Calculated properties

low-cristobalite SiO2 (101) facet terminated by single silanols at 4.9/nm², surface O atom (bonded to Si, and to Sb of the adsorbate; 0.3 Å below the adsorbate-free surface's top heavy atom) beside the adsorbed product of the step O-SbCl2* + Te(SiMe3)2 → O-SbCl(Te(SiMe3))* + SiMe3Cl (earlier: SbCl3 binds at O-H and loses Cl as HCl), surface coverage 0.61 nm⁻²; r2SCAN ΔSCF on r2SCAN+rVV10 geometries (remark: its lab check passed, but had no case like this; the product may have lower forms; less sure, as electrons probably drifted into a level that the hole pulls down); O 1s core-level binding energy (CLBE, from the surface's pre-adsorption vacuum level, aligned to one measured peak) 536.67 eV; O 1s core-level shift with respect to the substrate line -1.30 eV; final-state contribution to the O 1s core-level shift relative to the substrate peak -0.86 eV
a-HfO2 with F coverage of 6.7 nm⁻², surface O atom (bonded to 2 Hf, and to Si of the adsorbate; 2.8 Å below the adsorbate-free surface's top heavy atom) beside intact adsorbed SiF4, surface coverage 0.84 nm⁻²; r2SCAN ΔSCF on r2SCAN+rVV10 geometries (remark: its lab check passed, but had no case like this; one small patch, and a learned potential made the glass; the surface is metastable, as it has a lower form; a bond of the surface opens); O 1s core-level binding energy (CLBE, from the surface's pre-adsorption vacuum level, aligned to one measured peak) 536.59 eV; O 1s core-level shift with respect to the substrate line 0.96 eV; initial-state term of ΔEB(O 1s) relative to the substrate line 0.24 eV; final-state contribution to the O 1s core-level shift relative to the substrate peak 0.72 eV